DFT results

orthorhombic CrNi2Rh (F222), (001) in-plane biaxial strain of +2.4% / LDA / DOS near EF (about ±0.4 eV): 1.393 states/eV per atom / largest single-site spin moment (m_max): 1.170 Bohr magnetons
tetragonal GeMnSn (I4mm), 90° spiral magnetic order / PBEsol / DOS near EF (about ±0.4 eV): 0.767 states/eV per atom / largest single-site spin moment (m_max): 2.395 Bohr magnetons
trigonal Mo3N6V2Zr (P3m1) / PBEsol / DOS near EF (about ±0.4 eV): 0.434 states/eV per atom
tetragonal CoGa8La2 (P4/mmm), +1% strain applied along the [100] axis / LDA / DOS near EF (about ±0.4 eV): 0.436 states/eV per atom
Ni3Se4 (Fd-3m) / HSE06 / DOS near EF (about ±0.4 eV): 0.426 states/eV per atom
trigonal AsCNbZr (P-3m1), ordered P-3m1 structure with 10% unlike-atom pairs / r2SCAN+rVV10 / DOS near EF (about ±0.4 eV): 0.208 states/eV per atom
monoclinic Mg2O8V3 (C2/m), (001) in-plane biaxial strain of +3%, no out-of-plane cell relaxation / PBEsol / DOS near EF (about ±0.4 eV): 0.315 states/eV per atom / spin polarization near EF: 48.64 % / largest single-site spin moment (m_max): 0.886 Bohr magnetons / strain energy: 15.51 meV per atom / mean in-plane stress σ∥ (positive = tensile): 8.339 GPa
hexagonal In9Ir2Sr (P6/mmm), (11-20) in-plane biaxial strain of -2.4% / PBEsol / DOS near EF (about ±0.4 eV): 0.318 states/eV per atom / strain energy: 8.513 meV per atom / mean in-plane stress σ∥ (positive = tensile): -2.267 GPa
orthorhombic P4PdSn3 (Pmm2) / r2SCAN / DOS near EF (about ±0.4 eV): 0.252 states/eV per atom / total-energy difference E − E(ordered I-42m): 55.23 meV per atom
tetragonal Co2FeIn2Ir2Mn (P-4m2), ordered P-4m2 structure with 100% unlike-atom pairs / vdW-DF2 / DOS near EF (about ±0.4 eV): 0.540 states/eV per atom / spin polarization near EF: 14.08 % / largest single-site spin moment (m_max): 3.284 Bohr magnetons
monoclinic Al2Fe8Si (C2/m), spin-paired calculation / PBEsol / DOS near EF (about ±0.4 eV): 1.574 states/eV per atom / energy relative to the ferromagnetically initialized state: 161.8 meV per Fe atom
monoclinic Co2Nb3Rh (Cm), at 6 gigapascals / optPBE-vdW / DOS near EF (about ±0.4 eV): 1.097 states/eV per atom
triclinic ordered CrSb0.25P1.75 (P1), at 10 gigapascals / mTASK / DOS near EF (about ±0.4 eV): 0.287 states/eV per atom
orthorhombic BiC2Cl4N3 (Cmcm) / r2SCAN+D3(BJ) / DOS near EF (about ±0.4 eV): 0.478 states/eV per atom
V9Nb2 (C2/m), at 3 GPa / SCAN / DOS near EF (about ±0.4 eV): 1.528 states/eV per atom
BaTiRuO6 (P-31m), at 4.5 GPa / r2SCAN+rVV10 / DOS near EF (about ±0.4 eV): 0.696 states/eV per atom
U2Co3Si (P63/mmc), +2.4% biaxial strain in the (0001) plane / LDA / DOS near EF (about ±0.4 eV): 1.694 states/eV per atom / largest single-site spin moment (m_max): 0.001 Bohr magnetons
monoclinic InLa4Mg3Zn4 (Pm) / r2SCAN / DOS near EF (about ±0.4 eV): 0.761 states/eV per atom
orthorhombic HfS2SnTe2 (Imma), (001) in-plane biaxial strain of +2.4%, no out-of-plane cell relaxation / PBEsol / DOS near EF (about ±0.4 eV): 0.358 states/eV per atom / strain energy: 6.833 meV per atom / mean in-plane stress σ∥ (positive = tensile): 1.631 GPa
Sn2Cu5S7 (C2) / WC / DOS near EF (about ±0.4 eV): 0.350 states/eV per atom
cubic Cu6O8Sn (Fm-3m), at 6 gigapascals / MGGAC / DOS near EF (about ±0.4 eV): 0.423 states/eV per atom
trigonal ordered Hf0.5Ti1.5Ge (P-3m1) / MS-B86bl (remark: doubtful: the average over energy may be far from the value at the Fermi level itself, and can even change the other way) / DOS near EF (about ±0.4 eV): 0.689 states/eV per atom
orthorhombic Ag4La2Mg4Nd (Immm) / SOGGA / DOS near EF (about ±0.4 eV): 1.294 states/eV per atom / spin polarization near EF: 42.03 % / largest single-site spin moment (m_max): 3.248 Bohr magnetons
orthorhombic C2N5Nb7 (Immm), ordered Immm structure with 29% unlike-atom pairs / r2SCAN / DOS near EF (about ±0.4 eV): 0.444 states/eV per atom / E − E(Immm order, 48% unlike pairs): 11.71 meV per atom